Computed values

| compound | symmetry | system | functional | result |
|---|---|---|---|---|
| tetragonal Zn₄Ge₃Se₁₀ | I4̄2d, No. 122 | - | a photodiode's simulation (drift-diffusion, with HSE06's gap and AMSET on r2SCAN's bands) | photodiode bandwidth 22.40 GHz; bandwidth-efficiency product 21.45 GHz; saturation current density 4602.2 A/cm²; quantum efficiency at 470 nm 96 % |
| Tl4Ge8S3 | R-3m | wavelength: 850, thickness: 1500, diameter: 20, bias: 2, gap: G0W0, bands: hse06 | a photodiode's simulation (drift-diffusion, with G0W0's gap, HSE06's carriers and r2SCAN+rVV10's spectrum) | photodiode bandwidth 12.70 GHz; quantum efficiency at 850 nm 98 %; bandwidth-efficiency product 12.50 GHz; saturation current density 1466.1 A/cm² |
| tetragonal ordered CdSe₀.₂₅S₀.₇₅ | I4̄2m, No. 121 | - | a photodiode's simulation (drift-diffusion, with HSE06's gap and AMSET on r2SCAN's bands) | photodiode bandwidth 35.43 GHz; bandwidth-efficiency product 35.07 GHz; saturation current density 6012.6 A/cm²; quantum efficiency at 405 nm 99 % |
| rhombohedral In₂Al₃BiSb₄ | R3m, No. 160 | wavelength: 940, thickness: 800, diameter: 10, bias: 2.8, gap: HSE06, bands: hse06 | a photodiode's simulation (drift-diffusion, with HSE06's gap and carriers and r2SCAN's spectrum) | photodiode bandwidth 86.60 GHz; quantum efficiency at 940 nm 82 %; bandwidth-efficiency product 71.09 GHz; saturation current density 30741.6 A/cm² |